First-principles data

MnF2 (manganese(II) fluoride) in No. 227 by r2SCAN+U -> mass density 1.60 g/cm³; vs experiment: MnF2 (P42/mnm): density = 3.891 g/cm³ (298 K)
Bi2Fe4O9 in No. 55 by r2SCAN+U -> mass density 6.36 g/cm³, energy relative to competing phases 0 meV per atom; vs experiment: density = 6.51 g/cm³ (orthorhombic, ceramic)
Sc2NbO5 in No. 4, no spin by DFT-r2SCAN -> mass density 4.18 g/cm³, cohesive energy Ec 6.98 eV atom⁻¹
CrNiC in No. 62 by DFT-r2SCAN -> mass density 7.21 g/cm³, energy relative to competing phases 83 meV per atom, cohesive energy Ec 5.17 eV atom⁻¹, DOS at EF 0.47 per eV per atom
Lu8O11 in P212121, no spin by DFT-r2SCAN -> mass density 9.40 g/cm³, cohesive energy Ec 7.16 eV atom⁻¹
Co6B in P4/mbm by DFT-r2SCAN -> mass density 8.71 g/cm³, energy relative to competing phases 40 meV per atom, cohesive energy Ec 4.98 eV atom⁻¹, DOS at EF 0.63 per eV per atom
YPtCrO5 in I4/mmm by r2SCAN+U -> mass density 5.89 g/cm³, energy relative to competing phases 296 meV per atom
NiB8 in No. 2 by DFT-r2SCAN -> mass density 3.49 g/cm³, energy relative to competing phases 79 meV per atom, cohesive energy Ec 6.00 eV atom⁻¹, DOS at EF 0.10 per eV per atom
Ca2Ga(CN2)2N in No. 6 by DFT-r2SCAN -> mass density 3.04 g/cm³, energy relative to competing phases 121 meV per atom, cohesive energy Ec 5.45 eV atom⁻¹
zeolite Li-ABW (LiAlSiO4·H2O) by r2SCAN+rVV10 -> mass density 2.30 g/cm³, energy relative to competing phases 14 meV per atom, cohesive energy Ec 5.37 eV atom⁻¹
W3SiN6 in No. 8 by DFT-r2SCAN -> mass density 10.51 g/cm³, energy relative to competing phases 14 meV per atom, cohesive energy Ec 6.46 eV atom⁻¹, DOS at EF 0.01 per eV per atom
LaMgCo2 in No. 51 by DFT-r2SCAN -> mass density 5.86 g/cm³, energy relative to competing phases 43 meV per atom, cohesive energy Ec 3.81 eV atom⁻¹, DOS at EF 0.56 per eV per atom
SrNb in No. 129 by DFT-r2SCAN -> mass density 3.99 g/cm³, energy relative to competing phases 51 meV per atom, cohesive energy Ec 4.06 eV atom⁻¹, DOS at EF 0.85 per eV per atom
BiCu(CO3)2 in No. 14 by r2SCAN+rVV10 -> mass density 5.35 g/cm³, energy relative to competing phases 54 meV per atom, cohesive energy Ec 5.19 eV atom⁻¹
HfNbFe3Ru in R3m by DFT-PBEsol -> mass density 10.92 g/cm³, energy relative to competing phases 104 meV per atom, DOS at EF 1.01 per eV per atom
Cu3SnS8 in No. 148 by r2SCAN+rVV10 -> mass density 4.52 g/cm³, energy relative to competing phases 83 meV per atom, cohesive energy Ec 3.58 eV atom⁻¹, DOS at EF 0.41 per eV per atom
CaMg7V6O14 in No. 148 by r2SCAN+U -> mass density 4.43 g/cm³, energy relative to competing phases 24 meV per atom
MgSO4·5H2O in P-1 by r2SCAN+rVV10 -> mass density 2.00 g/cm³, energy relative to competing phases 0 meV per atom, cohesive energy Ec 3.97 eV atom⁻¹; vs experiment: density = 1.93 g/cm³ (pentahydrite)
Hg2O (mercury(I) oxide) in No. 63 by r2SCAN+rVV10 -> mass density 12.02 g/cm³, cohesive energy Ec 1.68 eV atom⁻¹
SrNbO2 in No. 148 by DFT-r2SCAN -> mass density 5.83 g/cm³, energy relative to competing phases 276 meV per atom, cohesive energy Ec 5.89 eV atom⁻¹, DOS at EF 0.17 per eV per atom
CuMg3SbF5 in P21 by r2SCAN+rVV10 -> mass density 4.41 g/cm³, energy relative to competing phases 66 meV per atom
Li3FeO4 in No. 31 by r2SCAN+U -> mass density 2.84 g/cm³, energy relative to competing phases 119 meV per atom
BaFeRuGe2 in No. 119 by DFT-r2SCAN -> mass density 6.90 g/cm³, energy relative to competing phases 98 meV per atom, cohesive energy Ec 4.51 eV atom⁻¹, DOS at EF 0.39 per eV per atom
Al2SiC2 in No. 156, no spin by DFT-r2SCAN -> mass density 2.93 g/cm³, cohesive energy Ec 5.54 eV atom⁻¹, DOS at EF 0.033 per eV per atom
FeAs in P63/mmc by DFT-r2SCAN -> mass density 7.20 g/cm³, cohesive energy Ec 3.83 eV atom⁻¹, DOS at EF 0.526 per eV per atom; vs experiment: FeAs (Pnma): density = 7.83 g/cm³
Fe2OF4 in No. 51 by r2SCAN+U -> mass density 4.03 g/cm³
TiW2O7 in No. 15 by HSE06+D3 -> mass density 7.95 g/cm³
NdRu2O5 in Pnma by DFT-HSE06 -> mass density 7.24 g/cm³
Zr2IrSn in No. 2 by DFT-r2SCAN -> mass density 9.94 g/cm³, energy relative to competing phases 10 meV per atom, cohesive energy Ec 6.24 eV atom⁻¹, DOS at EF 0.52 per eV per atom
Y2ZnAs2Se in No. 62 by r2SCAN+rVV10 -> mass density 5.83 g/cm³, energy relative to competing phases 121 meV per atom, cohesive energy Ec 4.57 eV atom⁻¹
LaAuRuO4 in Pbcm by DFT-r2SCAN -> mass density 8.15 g/cm³, energy relative to competing phases 225 meV per atom, cohesive energy Ec 5.30 eV atom⁻¹, DOS at EF 0.24 per eV per atom
Ni2Rh2O5 in No. 147 by r2SCAN+U -> mass density 7.35 g/cm³, energy relative to competing phases 71 meV per atom